{"formula": "Cd₂Ni₃Pd₃", "sg": "Pmmm", "xc": "MACE-MPA-0 (machine-learned potential)", "enthalpy of formation [eV atom⁻¹]": -0.04}